compound & symmetry & system & method & remark & result \\
\hline
MgLuY & I4mm & lattice fixed to that of MgLaY & BEEF-vdW & - & mean Fermi velocity 2.046 10⁵ m/s \\
CaLuGaSi & Amm2 & lattice fixed to that of CaLaGaSi & mBEEF & doubtful & mean Fermi velocity 2.944 10⁵ m/s \\
ScZr2 & I4/mmm & - & HSE06 hybrid DFT & doubtful & mean Fermi velocity 2.537 10⁵ m/s \\
HfAgGa$_{2}$ & P4/mmm & - & DFT (PBEsol) & doubtful & mean Fermi velocity 7.056 10⁵ m/s \\
AuMnS2 & R-3m & on the lattice of AuCoS2 & r2SCAN meta-GGA & - & mean Fermi velocity 2.078 10⁵ m/s; spin polarisation near the Fermi level -66.84 %; largest spin moment on one atom 2.051 μB \\
CdNbPt$_{2}$ & P4/mmm & - & DFT-LDA & doubtful & mean Fermi velocity 6.425 10⁵ m/s \\
LaCu & R$\bar{3}$m & lattice fixed to that of SrCu & vdW-DF2 & doubtful & mean Fermi velocity 2.108 10⁵ m/s \\
AgCu & P4/nmm & - & r2SCAN meta-GGA & doubtful & mean Fermi velocity 10.32 10⁵ m/s \\
SrCaZnGa & F$\bar{4}$3m & lattice fixed to that of SrCaMgGa & OFR2 & doubtful & mean Fermi velocity 6.076 10⁵ m/s \\
Heusler HfAu$_{2}$In & - & - & PBEsol+SOC & doubtful & mean Fermi velocity 7.703 10⁵ m/s \\
AgMgSn & I4mm & on the lattice of AgInSn & PBEsol+SOC & doubtful & mean Fermi velocity 9.717 10⁵ m/s \\
BaIrNiCu & R3m & biaxial ε$_{∥}$ = -0.8%, (0001) plane & DFT (PBEsol) & doubtful & mean Fermi velocity 2.546 10⁵ m/s \\
Ba$_{2}$CoGa & R3m & - & DFT (PBEsol) & doubtful & mean Fermi velocity 2.081 10⁵ m/s \\
LaInZnSn & Pmmm & - & DFT (PBEsol) & doubtful & mean Fermi velocity 6.043 10⁵ m/s \\
CuAg$_{3}$ & Pm$\bar{3}$m & lattice fixed to that of PdAg$_{3}$ & DFT (PBEsol) & doubtful & mean Fermi velocity 9.725 10⁵ m/s \\
LaRu & Pm$\bar{3}$m & - & WC & doubtful & mean Fermi velocity 5.786 10⁵ m/s \\